Computed values

Si4CGe3 in No. 25, neutral Ge vacancy (site 1 of 2), 32-site supercell | r2SCAN | mean outward relaxation of the nearest neighbours around the defect -0.302 Å | maximum host-atom displacement Δr_max 0.604 Å
MoWTa2N4 in No. 10, neutral Ta vacancy (site 2 of 2), 32-site supercell | r2SCAN | mean outward relaxation of the nearest neighbours around the defect 0.026 Å | maximum host-atom displacement Δr_max 0.096 Å
GaIn2BAs4 in No. 25, neutral As on the In site, 32-site supercell | r2SCAN | mean outward relaxation of the nearest neighbours around the defect -0.016 Å | maximum host-atom displacement Δr_max 0.092 Å
ZnHg3CdS5 in No. 8, neutral S vacancy (site 2 of 5), 30-site supercell | r2SCAN | mean outward relaxation of the nearest neighbours around the defect -0.323 Å | maximum host-atom displacement Δr_max 0.807 Å
VMoS3Se in No. 25, neutral S vacancy (site 2 of 3), 24-site supercell | r²SCAN+D3(BJ) | mean outward relaxation of the nearest neighbours around the defect 0.129 Å | maximum host-atom displacement Δr_max 0.432 Å
SnCd3S4 in No. 123, neutral Sn on the Cd site (site 2 of 2), 32-site supercell | r2SCAN | mean outward relaxation of the nearest neighbours around the defect 0.068 Å | maximum host-atom displacement Δr_max 0.106 Å
Sn3PdLa4 in No. 25, neutral Sn vacancy (site 3 of 3), 32-site supercell | r2SCAN | mean outward relaxation of the nearest neighbours around the defect -0.041 Å | maximum host-atom displacement Δr_max 0.107 Å
Ca2Mg3La in P4/mmm, neutral Mg-on-La antisite, 72-atom cell | r2SCAN (remark: doubtful: the result may have an error that comes from the set-up or the analysis) | mean outward relaxation of the nearest neighbours around the defect -0.112 Å
Al3Ga5Se4S4 in No. 156, neutral Ga on the S site (site 2 of 4), 48-site supercell | r²SCAN+D3(BJ) | mean outward relaxation of the nearest neighbours around the defect 0.211 Å | maximum host-atom displacement Δr_max 0.268 Å
Cd8S2Se5Te in No. 8, neutral Se vacancy (site 2 of 5), 32-site supercell | HSE06 | mean outward relaxation of the nearest neighbours around the defect -0.235 Å | maximum host-atom displacement Δr_max 0.794 Å
Ga6PAs5 in No. 115, neutral Ga vacancy (site 3 of 3), 24-site supercell | r2SCAN | mean outward relaxation of the nearest neighbours around the defect -0.069 Å | maximum host-atom displacement Δr_max 0.121 Å
inverse spinel Fe2NiO4 in No. 74, neutral Fe on the Ni site, 28-site supercell | r2SCAN | mean outward relaxation of the nearest neighbours around the defect -0.027 Å | maximum host-atom displacement Δr_max 0.046 Å
Al3Ni2La in No. 191, neutral Al vacancy, 36-site supercell | r2SCAN | mean outward relaxation of the nearest neighbours around the defect 0.048 Å | maximum host-atom displacement Δr_max 0.152 Å
Ru5WSc4 in No. 123, neutral W on the Ru site (site 1 of 3), 40-site supercell | r2SCAN | mean outward relaxation of the nearest neighbours around the defect 0.070 Å | maximum host-atom displacement Δr_max 0.074 Å
Ru2YbP2 in No. 139, neutral Ru on the P site, 25-site supercell | r2SCAN | mean outward relaxation of the nearest neighbours around the defect 0.055 Å | maximum host-atom displacement Δr_max 0.067 Å
Ga2In5AsSb6 in No. 8, neutral Ga vacancy (next to 1 As and 3 Sb), 42-site supercell | r2SCAN | mean outward relaxation of the nearest neighbours around the defect -0.158 Å | maximum host-atom displacement Δr_max 0.418 Å